{"formula": "2-manganese tetraphosphide", "sg": "No. 2", "xc": "r2SCAN shifted to the HSE06 gap", "principal refractive index at 589 nm (43° from b)": 4.12, "n at 589 nm along the indicatrix axis 15° from the crystallographic c axis": 4.33, "principal refractive index at 589 nm (53° from b)": 4.59}
{"formula": "orthorhombic Co₄PtRh", "sg": "No. 63", "xc": "r2SCAN meta-GGA", "ΔE_f [eV atom⁻¹]": 0.0}
{"formula": "tetragonal MnRu₂Ta", "sg": "No. 123", "xc": "r2SCAN meta-GGA", "⟨V_Bader⟩(Ta) [Å3]": 12.8, "⟨V_Bader⟩(Mn) [Å3]": 10.7, "⟨V_Bader⟩(Ru) [Å3]": 17.6}
{"formula": "MgVF6", "sg": "C2", "xc": "r2SCAN+U", "atomic volume [Å³/atom]": 11}
{"formula": "monoclinic FeMoO₄ (iron(II) molybdate)", "sg": "No. 13", "observed": "FeMoO4 (β (MnMoO4 type, monoclinic), C2/m): density 4.368 g/cm³ (X-ray density)", "xc": "r2SCAN+U", "calculated density [g/cm3]": 5.36}
{"formula": "monoclinic Ca₅Ge₅Si₂", "sg": "No. 12", "xc": "r2SCAN meta-GGA", "resistivity–mean free path product along the worst axis [×10⁻¹⁶ Ω m²]": 52.7}
{"formula": "rhombohedral CaZrO₃ (calcium zirconium oxide)", "sg": "No. 167", "observed": "CaZrO3 (perovskite type, Pnma): density 4.621 g/cm³ (X-ray cell volume)", "xc": "r2SCAN meta-GGA", "ΔE_hull [meV/atom]": 35, "atomisation energy per atom [eV atom⁻¹]": 6.82, "calculated density [g/cm3]": 4.53}
{"formula": "rhombohedral HgS₄Tl₈", "sg": "No. 166", "xc": "r2SCAN+rVV10", "N(E_F) including spin-orbit coupling [per eV per atom]": 0.006}
{"formula": "orthorhombic GdO₇SbY₂", "sg": "No. 63", "xc": "r2SCAN meta-GGA", "electron effective mass along a [mₑ]": 0.60, "electron effective mass m_e* along the b direction [mₑ]": 0.62, "m_e*[001] [mₑ]": 0.64}
{"formula": "orthorhombic Ba₅GaO₁₁Rh₂", "sg": "No. 62", "xc": "HSE06 hybrid DFT", "computed direct band gap [eV]": 1.20}
{"formula": "tetragonal F₄PdSr", "sg": "No. 140", "xc": "r2SCAN shifted to the HSE06 gap", "zero-frequency electronic refractive index": 1.60, "ε_inf": 2.55, "RI at 589 nm": 1.61, "long-wavelength refractive-index anisotropy": 0.044, "birefringence at 589 nm": 0.048, "V-number": 49}
{"formula": "monoclinic Bi₂CrO₆Zn", "sg": "No. 8", "xc": "r2SCAN+U", "atomic volume [Å³/atom]": 13}
{"formula": "cubic PdSnV₆", "sg": "No. 200", "xc": "r2SCAN meta-GGA", "400–700 nm absorption cross section per volume of a sphere in water in the small-particle limit [μm²/μm³]": 12, "700–1350 nm absorption cross section per volume of a sphere in water in the small-particle limit [μm²/μm³]": 3.4}
{"formula": "monoclinic CuSc₃Si₃", "sg": "No. 12", "xc": "r2SCAN meta-GGA", "3d-projected electron count per Sc site in the occupied bands": 2.0, "centroid of the occupied Sc 3d PDOS (E_F = 0) [eV]": -2.01, "3d-projected electron count per Cu site in the occupied bands": 9.7, "centroid of the occupied Cu 3d PDOS (E_F = 0) [eV]": -4.10, "3p-projected electron count per Si site in the occupied bands": 3.3, "centroid of the occupied Si 3p PDOS (E_F = 0) [eV]": -3.32}
{"formula": "Sc2InS", "sg": "R-3m", "xc": "r2SCAN meta-GGA", "hyperbolic spectral bandwidth Δ(ħω) [eV]": 0.00, "average interband ε₂ between 800 and 2500 nm": 25}
{"formula": "hexagonal CoFeSi", "sg": "No. 189", "xc": "r2SCAN meta-GGA", "L*": 78, "a* value": 1, "CIELAB b*": 5, "C*": 6}